Computed values

RPBE//rev-vdW-DF2 gives surface-bound SiI2 on silicon-terminated NbSi2(10-12) (remark: the same calculation in rev-vdW-DF2 missed its lab check on binding energies; the surface itself rearranges; some starts fell apart, so it may be short-lived) a harmonic Gibbs free energy of adsorption at 10 Pa and 200 °C of -0.10 eV, a harmonic Gibbs free energy of adsorption at 10 Pa and 300 °C of 0.17 eV and a harmonic Gibbs free energy of adsorption at 10 Pa and 400 °C of 0.43 eV.
optB88-vdW//rev-vdW-DF2 gives Al(CH3)Br2 adsorbed on Mo(111) (remark: the same calculation in rev-vdW-DF2 missed its lab check on binding energies) a harmonic Gibbs free energy of adsorption at 10 Pa and 200 °C of -2.23 eV, a harmonic Gibbs free energy of adsorption at 10 Pa and 300 °C of -1.94 eV and a harmonic Gibbs free energy of adsorption at 10 Pa and 400 °C of -1.66 eV.
RPBE//rev-vdW-DF2 gives MoO2I adsorbed on Si-terminated tetragonal MoSi2(112) (remark: the same calculation in rev-vdW-DF2 missed its lab check on binding energies; the surface itself rearranges) a harmonic Gibbs free energy of adsorption at 10 Pa and 200 °C of -2.18 eV, a harmonic Gibbs free energy of adsorption at 10 Pa and 300 °C of -1.87 eV and a harmonic Gibbs free energy of adsorption at 10 Pa and 400 °C of -1.57 eV.
optB88-vdW//rev-vdW-DF2 gives CO2 on Ru(0001) (remark: the same calculation in rev-vdW-DF2 missed its lab check on binding energies) a harmonic Gibbs free energy of adsorption at 10 Pa and 200 °C of 0.69 eV, a harmonic Gibbs free energy of adsorption at 10 Pa and 300 °C of 0.93 eV and a harmonic Gibbs free energy of adsorption at 10 Pa and 400 °C of 1.17 eV.
RPBE//rev-vdW-DF2 predicts that AlCpCl2 adsorbed on Al/Ir-terminated IrAl(110) (remark: the same calculation in rev-vdW-DF2 missed its lab check on binding energies) has a harmonic Gibbs free energy of adsorption at 10 Pa and 200 °C of 0.17 eV, a harmonic Gibbs free energy of adsorption at 10 Pa and 300 °C of 0.48 eV and a harmonic Gibbs free energy of adsorption at 10 Pa and 400 °C of 0.79 eV.
optB88-vdW//rev-vdW-DF2 gives SiCl4 adsorbed on Ir(111) (remark: the same calculation in rev-vdW-DF2 missed its lab check on binding energies) a harmonic Gibbs free energy of adsorption at 10 Pa and 200 °C of 0.58 eV, a harmonic Gibbs free energy of adsorption at 10 Pa and 300 °C of 0.81 eV and a harmonic Gibbs free energy of adsorption at 10 Pa and 400 °C of 1.03 eV.
rev-vdW-DF2 gives surface-bound AlH2Cl on aluminum-terminated Al3Ti(110) (remark: this method missed its lab check on binding energies) a harmonic Gibbs free energy of adsorption at 10 Pa and 200 °C of -0.60 eV, a harmonic Gibbs free energy of adsorption at 10 Pa and 300 °C of -0.34 eV and a harmonic Gibbs free energy of adsorption at 10 Pa and 400 °C of -0.09 eV.
RPBE//rev-vdW-DF2 gives HCHO* on Al-terminated θ-CuAl2(001) (remark: the same calculation in rev-vdW-DF2 missed its lab check on binding energies) a harmonic Gibbs free energy of adsorption at 10 Pa and 200 °C of -0.55 eV, a harmonic Gibbs free energy of adsorption at 10 Pa and 300 °C of -0.29 eV and a harmonic Gibbs free energy of adsorption at 10 Pa and 400 °C of -0.02 eV.
r²SCAN+rVV10//rev-vdW-DF2 gives SiH3F on W(110) (remark: the same calculation in rev-vdW-DF2 missed its lab check on binding energies) a harmonic Gibbs free energy of adsorption at 10 Pa and 200 °C of -2.03 eV, a harmonic Gibbs free energy of adsorption at 10 Pa and 300 °C of -1.78 eV and a harmonic Gibbs free energy of adsorption at 10 Pa and 400 °C of -1.53 eV.
r²SCAN+rVV10//rev-vdW-DF2 predicts that CH3C(CH2)NH2 on Rh(111) (remark: the same calculation in rev-vdW-DF2 missed its lab check on binding energies; the slab's lower magnetic state isn't used) has a harmonic Gibbs free energy of adsorption at 10 Pa and 200 °C of -0.80 eV, a harmonic Gibbs free energy of adsorption at 10 Pa and 300 °C of -0.51 eV and a harmonic Gibbs free energy of adsorption at 10 Pa and 400 °C of -0.23 eV.
RPBE//rev-vdW-DF2 predicts that N2 adsorbed on Al/Co-terminated CoAl(110) (remark: the same calculation in rev-vdW-DF2 missed its lab check on binding energies) has a harmonic Gibbs free energy of adsorption at 10 Pa and 200 °C of 0.63 eV, a harmonic Gibbs free energy of adsorption at 10 Pa and 300 °C of 0.86 eV and a harmonic Gibbs free energy of adsorption at 10 Pa and 400 °C of 1.08 eV.
rev-vdW-DF2 predicts that H2 on Ni-terminated δ-Ni2Si(100), indexed with b < a < c (remark: this method missed its lab check on binding energies) has a harmonic Gibbs free energy of adsorption at 10 Pa and 200 °C of 0.40 eV, a harmonic Gibbs free energy of adsorption at 10 Pa and 300 °C of 0.59 eV and a harmonic Gibbs free energy of adsorption at 10 Pa and 400 °C of 0.79 eV.
rev-vdW-DF2 gives cyclo[CH(SiH3)CHCHCHCH] adsorbed on silicon-terminated C54-TiSi2(111) (remark: this method missed its lab check on binding energies; some starts fell apart, so it may be short-lived) a harmonic Gibbs free energy of adsorption at 10 Pa and 200 °C of 0.62 eV, a harmonic Gibbs free energy of adsorption at 10 Pa and 300 °C of 0.88 eV and a harmonic Gibbs free energy of adsorption at 10 Pa and 400 °C of 1.13 eV.
r²SCAN+rVV10//rev-vdW-DF2 gives SiH2I2 adsorbed on Si-terminated TaSi2(10-12) (remark: the same calculation in rev-vdW-DF2 missed its lab check on binding energies; some starts fell apart, so it may be short-lived) a harmonic Gibbs free energy of adsorption at 10 Pa and 200 °C of 0.14 eV, a harmonic Gibbs free energy of adsorption at 10 Pa and 300 °C of 0.39 eV and a harmonic Gibbs free energy of adsorption at 10 Pa and 400 °C of 0.65 eV.
rev-vdW-DF2 gives CO adsorbed on Al/Rh-terminated RhAl(110) (remark: this method missed its lab check on binding energies) a harmonic Gibbs free energy of adsorption at 10 Pa and 200 °C of -0.73 eV, a harmonic Gibbs free energy of adsorption at 10 Pa and 300 °C of -0.51 eV and a harmonic Gibbs free energy of adsorption at 10 Pa and 400 °C of -0.28 eV.
r²SCAN+rVV10//rev-vdW-DF2 gives AlH2(CH3)* on γ-TiAl(110) with Al termination (remark: the same calculation in rev-vdW-DF2 missed its lab check on binding energies; the slab's lower magnetic state isn't used) a harmonic Gibbs free energy of adsorption at 10 Pa and 200 °C of -1.00 eV, a harmonic Gibbs free energy of adsorption at 10 Pa and 300 °C of -0.74 eV and a harmonic Gibbs free energy of adsorption at 10 Pa and 400 °C of -0.48 eV.
RPBE//rev-vdW-DF2 predicts that (CH3)3CNH2 adsorbed on the Si-terminated (112) surface of tetragonal WSi2 (remark: the same calculation in rev-vdW-DF2 missed its lab check on binding energies) has a harmonic Gibbs free energy of adsorption at 10 Pa and 200 °C of 0.77 eV, a harmonic Gibbs free energy of adsorption at 10 Pa and 300 °C of 1.04 eV and a harmonic Gibbs free energy of adsorption at 10 Pa and 400 °C of 1.30 eV.
rev-vdW-DF2 gives NH3 adsorbed on Hf/N-terminated HfN(100) (remark: this method missed its lab check on binding energies; the program warned about an electronic state) a harmonic Gibbs free energy of adsorption at 10 Pa and 200 °C of 0.02 eV, a harmonic Gibbs free energy of adsorption at 10 Pa and 300 °C of 0.23 eV and a harmonic Gibbs free energy of adsorption at 10 Pa and 400 °C of 0.44 eV.
r²SCAN+rVV10//rev-vdW-DF2 gives HF adsorbed on Si-terminated PtSi(011) (axes b < a < c) (remark: the same calculation in rev-vdW-DF2 missed its lab check on binding energies) a harmonic Gibbs free energy of adsorption at 10 Pa and 200 °C of 0.67 eV, a harmonic Gibbs free energy of adsorption at 10 Pa and 300 °C of 0.85 eV and a harmonic Gibbs free energy of adsorption at 10 Pa and 400 °C of 1.04 eV.
r²SCAN+rVV10//rev-vdW-DF2 gives CH2CHCCH on the Ni/Si-terminated NiSi(010) surface (b < a < c setting) (remark: the same calculation in rev-vdW-DF2 missed its lab check on binding energies) a harmonic Gibbs free energy of adsorption at 10 Pa and 200 °C of -2.40 eV, a harmonic Gibbs free energy of adsorption at 10 Pa and 300 °C of -2.09 eV and a harmonic Gibbs free energy of adsorption at 10 Pa and 400 °C of -1.78 eV.
optB88-vdW//rev-vdW-DF2 gives surface-bound SiBr2 on silicon-terminated Mo5Si3(110) (remark: the same calculation in rev-vdW-DF2 missed its lab check on binding energies) a harmonic Gibbs free energy of adsorption at 10 Pa and 200 °C of -1.29 eV, a harmonic Gibbs free energy of adsorption at 10 Pa and 300 °C of -1.03 eV and a harmonic Gibbs free energy of adsorption at 10 Pa and 400 °C of -0.77 eV.